{"formula": "Sc2VInN", "sg": "P4/mmm", "xc": "r²SCAN", "R at λ = 450 nm [%]": 43, "R at λ = 550 nm [%]": 53, "R at λ = 633 nm [%]": 50, "R at λ = 650 nm [%]": 49}
{"formula": "AgScSnSe4", "sg": "Imma", "xc": "r²SCAN+rVV10", "R at λ = 450 nm [%]": 32, "R at λ = 550 nm [%]": 32, "R at λ = 633 nm [%]": 29, "R at λ = 650 nm [%]": 29}